A C atom (in C7H11HfN; bonded to 3 H and N; one of 2 alike) of the adsorbed product of the step O-Hf(C5H5)(NMe2)2* + H → O-Hf(C5H5)(NMe2)* + HNMe2 (earlier: HfCp(NMe2)3 binds at O-H and loses NMe2 as HNMe2) on α-cristobalite SiO2(101) surface with 4.9 single silanol groups per nm² (coverage 0.61 × 10¹⁴ cm⁻²) was studied in r2SCAN ΔSCF on r2SCAN+rVV10 geometries (remark: its lab check passed, but had no case like this; the product may have lower forms), where its C 1s binding energy (referenced to the vacuum level of the adsorbate-free surface, calibrated to one measured line) equals 290.43 eV.